Crystal  Space group  Functional  D(E) averaged from about 0.4 eV below to about 0.4 eV above EF [states/eV per atom]  Alloy formation enthalpy from the Cmcm parent compounds CaSn2 and CaAs2 [meV/atom]
monoclinic Ca4Sn3As5  #8  HSE06  0.279  26.36